Q: What does r²SCAN give for a (213̄1)-oriented RaSr₇Al₁₂O₂₄Se₂ surface [R3m]?
A: The surface energy is 1.33 J/m².

Task: estimate the RPBE result for the (10-10) surface of Zr2Mo3Co [P63/mmc].
Answer: adsorption energy of CO by RPBE -2.60 eV